Formula & Symmetry & Theory & Result \\
\hline
GaTlK$_2$Te$_4$ & I$\bar{4}$2m & the study of doping limits (r2SCAN+rVV10, against HSE06's band edges) & n-type Fermi-level limit below E$_C$ -0.53 eV \\
Zr$_2$HfN$_4$ & Cmcm & the study of doping limits (r2SCAN, against HSE06's band edges) & n-type Fermi-level limit below E$_C$ -1.32 eV; lowest Fermi level attainable by p-type doping, referenced to the VBM 0.50 eV; max(n-type doping limit below CBM, p-type doping limit above VBM) 0.50 eV \\